DFT results

## In3Sn in Pm-3m, No. 221, neutral Sn on the In site, 32-atom cell
DFT-r2SCAN results
mean outward shift of the defect site's first shell of neighbours: 0.003 Å
largest shift of a host atom: 0.021 Å

## As3GaIn6P4 in Cm, No. 8, neutral As on the In site (site 5 of 6), 42-atom cell
DFT-r2SCAN results
mean outward shift of the defect site's first shell of neighbours: -0.006 Å
largest shift of a host atom: 0.077 Å